{"formula": "Ca3BiF4", "sg": "P4/mmm, #123", "xc": "r2SCAN+rVV10", "lowest optical phonon frequency at Γ [1/cm]": 73, "highest Γ-point phonon frequency without LO–TO splitting [1/cm]": 428}
{"formula": "CrNbN2", "sg": "P6_3/mmc, #194", "xc": "r2SCAN", "net magnetic moment μ [μB/atom]": 0.0}
{"formula": "LaB2C4", "sg": "Cmmm, #65", "xc": "a learned potential, at 300 K with vibrations, on a structure that the potential relaxed and DFT didn't", "volume at 300 K from a machine-learned potential including vibrational effects [A^3/atom]": 11.43}
{"formula": "stannite Cu2CdSiTe4", "xc": "r2SCAN+rVV10", "calculated density [g/cc]": 5.86, "energy relative to competing phases [meV per atom]": 6, "E_coh [eV atom⁻¹]": 3.26, "measured": "density 5.86 g/cm³ (stannite, 300 K, X-ray)"}
{"formula": "Mg3B4", "sg": "Immm, #71", "xc": "r2SCAN with the coupling to phonons", "r2SCAN Sommerfeld coefficient [mJ/(mol K²)]": 3.47}
{"formula": "langasite-type BTGS", "xc": "r2SCAN, for one domain at 0 K", "magnitude of the longitudinal piezoelectric coefficient d33 along c [pC/N]": 0.0}
{"formula": "Th3Si2", "sg": "P4/mbm, #127", "xc": "r2SCAN", "width of the spectral range with hyperbolic behavior [eV]": 0.00, "C*ab": 4, "lightness index L*": 83, "red–green coordinate a*": 0.00, "yellowness (b*)": 4, "smallest principal plasma frequency ħω_p [eV]": 2.73}
{"formula": "Rb3Sb2Br9", "sg": "P-3m1, #164", "xc": "r2SCAN+rVV10", "E_form [eV atom⁻¹]": -1.3}